Crystal; Space group; Case; Functional; Remark; EA [eV]
Mg2SeTe; R3m; (11-20) surface, 15.3 Å film; revTPSS; -; 3.32
Na3SbCo2O6; C2/m; (010) surface, 13.6 Å film; r2SCAN+rVV10; -; 2.61
monoclinic CGe₆Si; Cm, #8; (010) facet, 9.4 Å film; HSE; -; 4.43
hexagonal Cd₃SSe₂; P6₃mc, #186; (101̄0) facet, 7.3 Å film; GGA-PBEsol; -; 4.37
tetragonal Ag₂GeHgSe₄; I4̄2m, #121; (100) facet, 14.7 Å film; r²SCAN; -; 5.37
Mo2SSeTe2; -; neutral Se vacancy in a sheet, 36-atom cell; HSE; doubtful; 4.17
Ca2ZnO3; Immm; (100) surface, 9.7 Å film; LDA+U; -; 2.73
tetragonal BrH₄P; P4/nmm, #129; 2D sheet, 2 layers; PBEsol+D3(BJ); -; 2.37
orthorhombic BeS₂Zn; Pmc2₁, #26; (010) facet, 12.5 Å film; r²SCAN; -; 2.65
HfS₉SeSn₄; -; neutral vacant S site (VS) (site 9 of 9) in a sheet, 30-atom cell; GGA-PBEsol; -; 5.25
BaInO₅Ta; -; film, in (110) orientation,, about 11 Å thick (on the ordered crystal's own axes), with Ca for the outermost Ba; r²SCAN; -; 3.42
trigonal ordered InTe₀.₅Se₀.₅; P3̄m1, #164; 2D sheet, 1 layer; rev-vdW-DF2; doubtful; 4.46
monoclinic ordered W₀.₆Mo₀.₄S₂; Cm, #8; 2D sheet, 1 layer; DFT-LDA; -; 4.21
Zn2GeTe4; I-42m; (101) surface, 21.3 Å film; GGA-PBEsol; -; 4.53
KCeSe4; P4/nbm; (100) surface, 9.4 Å film; r²SCAN; -; 3.65
MoS₃SeW; -; 2D sheet; WC; doubtful; 4.12
InGaPAs; Pmm2; (010) surface, 6.1 Å film; HSE; -; 4.62
rhombohedral FNdO; -; (0001) facet, 13.0 Å film; HSE; -; 1.51
rhombohedral Mg₂SSe₄Zn₃; R3m, #160; (112̄0) facet, 6.0 Å film; HISS; -; 3.06
trigonal MgPbS₃Sn; P3m1, #156; (112̄0) facet, 5.9 Å film; GGA-PBEsol; -; 4.03
CaSn2S5; P-1; (110) surface, 7.7 Å film; HSE; -; 5.28
MoS₂Se₂W; -; 2D sheet; vdW-DF-cx; doubtful; 3.89
Br₂Cd; -; Tl incorporated on the Cd sublattice (TlCd) in a sheet, 1 in 12; r2SCAN+rVV10; -; 5.94
monoclinic Cd₂Mg₂S₃Se; Cm, #8; (010) facet, 10.3 Å film; r2SCAN+D3(BJ)-ATM; -; 3.57